When Ga diffusion in bulk hcp Ru is calculated with DFT (r2SCAN) (remark: this method missed its lab check), the Q = E_f + Em (E_f = 0 if no defect must form) is 4.66 eV.